First-principles data

crystal	space group	method	remark	relative energy vs. the Pm polymorph [meV per atom]
In3GaN4	P3m1	GGA-PBEsol	-	19.44
wurtzite SiGe	P63mc	GGA-PBE	-	20.64
Cd4SeTe3	R3m	AM05	-	2.54
HgZnTe2	P-4m2	PET-OMat-S (machine-learned potential)	-	-176.1
CdZnS2	P3m1	Stillinger-Weber (force field)	-	1.36
CuAu-ordered GaAlN2	-	MACE-MPA-0 (machine-learned potential)	-	7.26
RuCo	Pm-3m	r²SCAN	doubtful: it includes the strain energy of another functional's geometry	20.56
SiC	P63/mmc	SCAN	doubtful: it includes the strain energy of another functional's geometry	-151.0